Calculated properties

YNiAlB in Cmcm
functional: r2SCAN meta-GGA
net spin moment: 0.00 Bohr magnetons per atom